Computed values

Crystal, Symmetry, Case, Method, Remark, Density of states N(E) averaged over approximately EF ± 0.4 eV [states/eV per atom]
YIrBi, "P31m, #157", -, vdW-DF3-opt1, -, 0.513
Mg2IrCuO6, "R3, #146", "neutral Mg vacancy (site 1 of 2), 40 atoms per supercell", DFT-r2SCAN, -, 0.572
Hf3S4Te2, "P3m1, #156", "neutral Hf vacancy (site 3 of 3), 36 atoms per supercell", rVV10, "doubtful: the cell, or its vacuum, may be too small for this result", 0.244
V2Ni13, P-1, -, DFT (LDA), -, 1.325